DFT results

LDA predicts that monoclinic wolframite NbScO4 (remark: doubtful) has a mean nearest-neighbor separation of 1.912 angstrom.
PBE gives ordered Al0.5In0.5GaNAs (#25) (1 + 1 superlattice) a ΔHf of -0.15 eV atom⁻¹.
PET-MAD-S 1.6+D3(BJ) (machine-learned potential) gives ordered Cd0.5Zn0.5S0.75Te0.25 (#25) a compression modulus of 61 GPa.
PET-MAD-S 1.6 (machine-learned potential) predicts that SnPbSi4Ge6 (Pmm2) (1 + 1 superlattice) has a ΔHf of 0.08 eV atom⁻¹.